Computed values

MgV4GaC2 (P-6m2) | PBEsol | formation enthalpy -0.45 eV per atom
(10-10) hexagonal ZrTaAlC surface (P6_3mc, hexagonal), thickness t = 13.7 Å | HSE06 | work function 3.93 eV
rhombohedral BiSbSe2Te (R3m, rhombohedral), 2D sheet, 2L | LDA | E_vac − E_VBM 5.64 eV
(110) tetragonal HfCu4Zn4 surface (I4/mmm, tetragonal), thickness t = 11.9 Å | r2SCAN+SOC | calculated band gap 0.00 eV
orthorhombic Nb3WC4 (Fmm2, orthorhombic) | PBEsol | density of electronic states g(E) within roughly 0.4 eV on either side of the Fermi level 0.615 states/eV per atom | ΔE_mix vs. P-6m2 WC and P-6m2 NbC 7.900 meV per atom
(10-10) trigonal Cd5ZnTe6 surface (P31m, trigonal), thickness t = 20.4 Å | LDA | calculated smallest direct gap 1.065 eV
monoclinic Zr2PtGe (P2_1/m, monoclinic) | r2SCAN | unit-cell edge length a 5.475 Å | length of lattice vector b 3.903 Å | cell length c 7.738 Å | theoretical density 9.624 g/cc | mean nearest-neighbour distance 2.697 Å | conventional unit cell angle β 110.0 degrees
tetragonal TiRh (P4/mmm, tetragonal) | LDA | density of electronic states g(E) within roughly 0.4 eV on either side of the Fermi level 1.190 states/eV per atom
(110) orthorhombic Ti2Pd3 surface (Cmcm, orthorhombic), thickness t = 13.3 Å | HSE06 (remark: doubtful: it includes the strain energy of another functional's geometry) | surface formation energy 1.84 J m-2
hexagonal MgTi4InC2 (P-6m2, hexagonal), gold dopant on a magnesium site (AuMg), 1-in-4 replacement | PBEsol | density of electronic states g(E) within roughly 0.4 eV on either side of the Fermi level 0.597 states/eV per atom
HfSSe (P21/m) | r2SCAN+D3(BJ) (remark: doubtful: two programs disagree under rev-vdW-DF2) | calculated band gap 0.91 eV
orthorhombic Co3Pt2Cu3 (Pmmm, orthorhombic), neutral platinum vacancy (VPt) (next to 4 Co and 8 Cu), supercell of 32 atoms | GAM | density of electronic states g(E) within roughly 0.4 eV on either side of the Fermi level 1.132 states/eV per atom | electron spin polarization in an energy window around EF -77.58 % | total spin moment ms of the cell 25.14 μB | largest single-site spin moment (m_max) 1.954 μB
triclinic La3Ga3Al (P-1, triclinic), gadolinium dopant on a lanthanum site (GdLa) (next to 4 Al and 7 Ga), 1-in-12 replacement | HSE06 (remark: doubtful) | substitutional energy -0.06 eV
(100) α-LiNbWO6 surface, thickness t = 7.0 Å | PBEsol | surface formation energy 0.88 J m-2
SrCuSb (P63/mmc), (11-20) surface, 8.9 Å film | PBEsol | E_vac − E_VBM 3.71 eV
tetragonal Ca2Ni3AgSb4 (P-4m2, tetragonal) | PBEsol | density of electronic states g(E) within roughly 0.4 eV on either side of the Fermi level 0.475 states/eV per atom
trigonal ThSnI6 (P-31c, trigonal), zirconium dopant on a thorium site (ZrTh), 1-in-4 replacement | r2SCAN | substitutional energy 1.85 eV
(11-20) rhombohedral BaPdCuSi surface (R3m, rhombohedral), thickness t = 6.3 Å | PBEsol | work function 2.99 eV
rhombohedral Ga3AlN2P2 (R3m, rhombohedral), carbon dopant on a nitrogen site (CN) (next to 4 Ga), 12.5% C doping | PBEsol | density of electronic states g(E) within roughly 0.4 eV on either side of the Fermi level 0.106 states/eV per atom
triclinic Y3BiO7 (P-1, triclinic), hafnium dopant on a bismuth site (HfBi) (site 2 of 2), 1-in-4 replacement | HISS | calculated largest spacing between adjacent energy levels near the Fermi level 3.197 eV | calculated HOMO-LUMO gap 3.197 eV | total spin moment ms of the cell 1 μB | largest single-site spin moment (m_max) 0.482 μB
cubic Mn6FeGaN2 (Fm-3m, cubic), neutral gallium antisite on the manganese site (GaMn), supercell of 40 atoms | HSE06 | total spin moment ms of the cell 93.6 μB | largest single-site spin moment (m_max) 3.482 μB
monoclinic Sn2O3 (C2/m, monoclinic), 2D sheet, 2L | rVV10 (remark: doubtful) | direction-averaged hole mass mh (harmonic mean) 1.718 m₀
rhombohedral Sc4Ni2ZnGa (R-3m, rhombohedral) | r2SCAN | density of electronic states g(E) within roughly 0.4 eV on either side of the Fermi level 0.648 states/eV per atom
(11-20) hexagonal NbRuGe surface (P-6m2, hexagonal), thickness t = 10.6 Å | r2SCAN+D3(BJ)+SOC | density of electronic states g(E) within roughly 0.2 eV on either side of the Fermi level 0.721 states/eV per atom
monoclinic Bi2Sb2S2TeSe3 (Cm, monoclinic) | LDA | electron band mass 0.27 m₀
(100) orthorhombic BeHgZnS3 surface (Imm2, orthorhombic), thickness t = 5.6 Å | r2SCAN | E_vac − E_VBM 5.79 eV
trigonal Nb4VC2N3 (P3m1, trigonal), cobalt dopant on a vanadium site (Co_V), 1-in-4 replacement | r2SCAN+rVV10 (remark: doubtful) | total spin moment ms of the cell 1.017 μB
orthorhombic KCaClBr2 (Cmcm, orthorhombic) | r2SCAN-L | calculated largest spacing between adjacent energy levels near the Fermi level 4.916 eV | calculated HOMO-LUMO gap 4.916 eV
orthorhombic Hf4IrZn3 (Pmmm, orthorhombic), neutral zinc antisite on the hafnium site (ZnHf) (next to 8 Zn), supercell of 32 atoms | HSE06 | density of electronic states g(E) within roughly 0.4 eV on either side of the Fermi level 0.368 states/eV per atom
(010) orthorhombic SnSiGe2 surface (Pmc2_1, orthorhombic), 14.2 Å thick hydrogen-passivated film | HISS | E_vac − E_VBM 4.68 eV
(010) orthorhombic SrMg5In6 surface (Cmmm, orthorhombic), thickness t = 14.2 Å | HSE06 (remark: doubtful) | density of electronic states g(E) within roughly 0.2 eV on either side of the Fermi level 0.397 states/eV per atom
(100) orthorhombic Na2PtS2 surface (Cmc2_1, orthorhombic), thickness t = 3.6 Å | HSE06 | calculated smallest direct gap 2.039 eV